Calculated properties

1. AlCl₆Cs₂Li in Fm3̄m, No. 225, Pb incorporated on the Al sublattice, 1-in-4 replacement: LDA (remark: doubtful: it includes the strain energy of another functional's geometry) ΔE_sub 3.4 eV